formula; symmetry; theory; formation energy per atom [eV per atom]
Ga2 Ge1 Y1; P4/mmm; r2SCAN; -0.5
Ag14 Au1 Mg1; Amm2; r2SCAN; -0.1
Br2 Cl3 Mo1; P-1; r2SCAN+U+rVV10; -0.7
Ag1 Ca1 Se2; P4/mmm; r2SCAN; -1.1